alpha-alumina, Tc on the Al site (TcAl), charge 0, spin 1, about C1 symmetry, nucleus: Al with 6 O at 1.83 to 1.98 Å, 3.27 Å from the atom with the most spin by hybrid DFT (HSE06) (remark: the isotropic part lacks core polarization) => ²⁷Al Fermi contact coupling A_iso 7.30 MHz, ²⁷Al anisotropic hyperfine constant b (A∥ = a + 2b) 0.85 MHz
w-aluminum nitride, Ti on the Al site neighboring C on the N site (TiAl–CN), charge +1, spin 1/2, about C3v symmetry, nucleus: Al with 3 N at 1.87 to 1.89 Å and 1 C at 1.98 Å, 1.98 Å from the atom with the most spin, mean of 3 alike by hybrid DFT (HSE06) (remark: the isotropic part lacks core polarization) => ²⁷Al Fermi contact coupling A_iso -20.2 MHz, ²⁷Al anisotropic hyperfine constant b (A∥ = a + 2b) 2.17 MHz